Computed values

| crystal | symmetry | case | functional | remark | photon energy at which absorption reaches 1 per μm [eV] |
|---|---|---|---|---|---|
| MgSiF$_6$ | R$\bar{3}$, No. 148 | gap: HSE06, wavelength: 157, thickness: 500 | r²SCAN with independent particles and HSE06's gap, where absorption reaches 1 per μm | 0.55 eV above the gap | 10.96 |